Computed values

According to PBE+D3(BJ), Sn3Ge3N8 (R-3m) has an electron effective mass of 0.13 m_0.
At the vdW-DF-C09 level, orthorhombic ordered Zr0.5Ti0.5O2 (Cmmm) (+0.5% isotropic strain within the (001) plane) (remark: doubtful) shows an electron effective mass of 0.88 m_0.
At the LDA level, ceria (CeO2) (Fm-3m) (remark: doubtful) shows an electron effective mass of 3.19 m_0.
According to AM05, tetragonal ScH2F (P4/mmm) has an electron effective mass of 1.00 m_0.
At the TPSS level, monoclinic ordered Ga0.5Al0.5As (Cm) (+0.8% strain applied along the [100] axis) shows an electron effective mass of 0.08 m_0.
At the LDA level, tetragonal PZT 50/50 (Pb2ZrTiO6) (P4/mmm) (external pressure of 7.5 GPa) (remark: doubtful) shows an electron effective mass of 0.67 m_0.
At the PBE level, GeO2 (C2221) shows an electron effective mass of 0.49 m_0.
At the PBEsol level, orthorhombic ordered Si0.5Ge0.5 (Imm2) (+1.6% strain applied along the [100] axis) (remark: doubtful: the gap is so narrow that the bands may be inverted) shows an electron effective mass of 0.29 m_0.
At the PBE level, monoclinic ordered AgBr0.5I0.5 (C2/m) (+3.6% shear deformation between [010] and [100]) shows an electron effective mass of 0.18 m_0.
At the GFN1-xTB (tight binding) level, monoclinic GaB4P5 (Cm) (-1.2% isotropic strain within the (001) plane) shows an electron effective mass of 0.43 m_0.
At the PBE level, monoclinic Sc5GaN6 (scandium gallium nitride) (C2/m) shows an electron effective mass of 0.27 m_0.
According to r²SCAN, CaLa2Se4 (I-42d) has an electron effective mass of 0.64 m_0.
According to GLLB-SC, ScGa2AlO6 (R3) (+2.4% uniaxial strain along [0001], other dimensions held) has an electron effective mass of 0.42 m_0.
At the rev-vdW-DF2 level, tetragonal TaOCl3 (P4_2/mnm) (external pressure of 1.5 GPa) shows an electron effective mass of 1.04 m_0.
At the PBE level, monoclinic ordered Ga0.75Al0.25P (Cm) shows an electron effective mass of 0.19 m_0.
According to PBEsol, tetragonal gallium phosphate (GaPO4) (I-4) (+1.2% strain applied along the [110] axis) has an electron effective mass of 0.56 m_0.